First-principles data

Calculations on a Sr<sub>K</sub> center in KGeTe<sub>3</sub> (No. 2) (1 in 6) with r2SCAN+SOC (remark: doubtful: it includes the strain energy of another functional's geometry) yield a substitution energy of -0.9 eV.
Calculations on a Pb<sub>Al</sub> center (8-fold site) in RuRh<sub>2</sub>Al<sub>3</sub> (No. 123) (1 in 12) with AM05 (remark: doubtful: it includes the strain energy of another functional's geometry) yield a substitution energy of 3.7 eV.
Calculations on Pb substituting for Ga in Ta10Ga6C (P-31m) (1 in 12) with LDA (remark: doubtful: it includes the strain energy of another functional's geometry) yield a substitution energy of 2.3 eV.
With r2SCAN, we obtain for Sb substituting for Ge in Ti5Ge3 (P-31m) (1 in 18) a substitution energy of 0.7 eV.
With HSE06, we obtain for a La<sub>Ba</sub> center in BaPtBi<sub>3</sub> (No. 1) (1 in 6) a substitution energy of 0.0 eV.
Calculations on Co substituting for Ni in SrCuNiP2 (I-4m2) (1 in 5) with r2SCAN yield a substitution energy of 0.6 eV.
With vdW-DF2, we obtain for Cd substituting for Ga in K2LiGaAs2 (Cmce) (1 in 4) (remark: doubtful: it includes the strain energy of another functional's geometry) a substitution energy of 0.6 eV.
Calculations on a Hf<sub>Zr</sub> center (6-fold site) in Zr<sub>10</sub>FeSb<sub>5</sub> (No. 5) (1 in 20) with SevenNet-l3i5 (machine-learned potential) yield a substitution energy of 0.3 eV.